At the transition-state theory on HSE06-D3(BJ)//r2SCAN+rVV10 level, the reaction O-H* + MoCl5 → O-MoCl4* + HCl at a full inhibitor layer of HCOOH (bound by HCOOH + OH* → CHO2* + H2O; 4.1 per nm²), less one molecule per cell, on a-SiO2 (4.1 OH/nm²) (supercell area 1.45 nm², p_gas = 10 Pa) (remark: not checked against measurements; one patch of a glass that a learned potential made; the slab has a lower form; with estimated vibrations) shows a log10 of the site-normalised net rate (s⁻¹) at 250 °C, parallel reactions not considered of -9.3, a log10 of the site-normalised net rate (s⁻¹) at 400 °C, parallel reactions not considered of -7.5 and a log10 of the site-normalised net rate (s⁻¹) at 550 °C, parallel reactions not considered of -6.3. At the transition-state theory on r2SCAN+rVV10 level, the reaction RuO4 → RuO3* + O* at a full inhibitor layer of trichloro(propyl)silane (bound by Si(nPr)Cl3 → SiC3H7Cl* + 2 Cl*; 1.3 per nm²) on bare Ru(0001) (1.57 nm² cell, gas at 10 Pa) (remark: not checked against measurements; from a constrained structure, not a true saddle; other bonds change too; with estimated vibrations) shows a log10 of the site-normalised net rate (s⁻¹) at 150 °C, parallel reactions not considered of 4.3, a log10 of the site-normalised net rate (s⁻¹) at 250 °C, parallel reactions not considered of 4.3 and a log10 of the site-normalised net rate (s⁻¹) at 350 °C, parallel reactions not considered of 4.2. At the transition-state theory on optB88-vdW//r2SCAN+rVV10 level, the reaction [C5HF6O2]* + Hf(NMe2)4 → NMe2* + [C5HF6O2]Hf(NMe2)3 (Hf(NMe2)4 = tetrakis(dimethylamido)hafnium) at a full inhibitor layer of hexafluoroacetylacetone (enol) (bound by Hhfac + NH2* → C5HO2F6* + NH3; 1.7 per nm²), less one molecule per cell, on a-Si3N4 with an areal density of 4.3 per nm² for NH2 and 4.3 per nm² for NH (supercell area 1.16 nm², p_gas = 10 Pa) (remark: not checked against measurements; from a constrained structure, not a true saddle; its edge-sharing tetrahedra may be unusually reactive; one patch of a glass that a learned potential made; the slab has a lower form; with estimated vibrations) shows a log10 of the site-normalised net rate (s⁻¹) at 150 °C, parallel reactions not considered of -20.2, a log10 of the site-normalised net rate (s⁻¹) at 250 °C, parallel reactions not considered of -17.1 and a log10 of the site-normalised net rate (s⁻¹) at 350 °C, parallel reactions not considered of -15.1. According to transition-state theory on HSE06-D3(BJ)//r2SCAN+rVV10, the reaction [CH3O3S]* + MoO2Cl2 → Cl* + [CH3O3S]MoO2Cl at a full inhibitor layer of methanesulfonic acid (bound by MeSO3H + OH* → CH3SO3* + H2O; 3.6 per nm²), less one molecule per cell, on a-Al2O3 (7.2 OH/nm²) (supercell area 1.11 nm², p_gas = 10 Pa) (remark: not checked against measurements; one patch of a glass that a learned potential made; the slab has a lower form; with estimated vibrations) has a log10 of the site-normalised net rate (s⁻¹) at 250 °C, parallel reactions not considered of -5.2, a log10 of the site-normalised net rate (s⁻¹) at 400 °C, parallel reactions not considered of -4.0 and a log10 of the site-normalised net rate (s⁻¹) at 550 °C, parallel reactions not considered of -3.4. At the transition-state theory on r2SCAN+rVV10 level, the reaction HfCp2Cl2 → C10H9Cl2Hf* + H* (by C-H scission; HfCp2Cl2 = dichlorobis(cyclopentadienyl)hafnium) at a full inhibitor layer of aniline (bound by aniline → C6H6N* + ½ H2; 2.0 per nm²) on bare W(110) (1.48 nm² cell, gas at 10 Pa) (remark: not checked against measurements; assumes that the H is carried off; with estimated vibrations) shows a log10 of the site-normalised net rate (s⁻¹) at 150 °C, parallel reactions not considered of 4.1, a log10 of the site-normalised net rate (s⁻¹) at 250 °C, parallel reactions not considered of 3.8 and a log10 of the site-normalised net rate (s⁻¹) at 350 °C, parallel reactions not considered of 3.1.